## Ti4AgC2Sb [P-6m2]
r²SCAN results
resistivity ρ at 300 K: 33 μΩ cm

## Al3Sc2 [P4/m]
GGA-PBEsol results
resistivity ρ at 300 K: 43 μΩ cm

## CoIrW2 [P4/mmm], at the lattice parameters of W2IrRh
r²SCAN results
resistivity ρ at 300 K: 14 μΩ cm

## Pt2Sc3Mg3 [P-62m]
r²SCAN results
resistivity ρ at 300 K: 37 μΩ cm

## Al3Ru [P-3m1]
GGA-PBEsol results
resistivity ρ at 300 K: 15 μΩ cm

## AlAgZr2 [P4/mmm]
GGA-PBEsol results
resistivity ρ at 300 K: 27 μΩ cm

## TaWO4 [P-421m]
GGA-PBEsol results
resistivity ρ at 300 K: 81 μΩ cm

## NiIrSi [P42/mmc]
GGA-PBEsol results
resistivity ρ at 300 K: 6 μΩ cm

## LuCaS2 [P4/mmm]
GGA-PBEsol results
resistivity ρ at 300 K: 17 μΩ cm

## Rh2LaGeP [I4mm]
GGA-PBEsol results
resistivity ρ at 300 K: 39 μΩ cm

## CuIr2Ta [P4/mmm], at the lattice parameters of TaCo2Cu
GGA-PBEsol results
resistivity ρ at 300 K: 6 μΩ cm

## Au2TiMg [P63/mmc], at the lattice parameters of MgScAu2
GGA-PBEsol results
remark: doubtful
resistivity ρ at 300 K: 125 μΩ cm